{"formula": "Hf-doped Σ9 (114)[1-10] symmetric tilt grain boundary in bcc Mo", "case": "area per solute atom of 0.84 nm²", "xc": "r2SCAN", "remark": "not checked against measurements", "solute energy at the most stable free-surface site on either side of the fracture, relative to substitutional solution in bulk Mo (negative = segregates) [eV]": -0.79}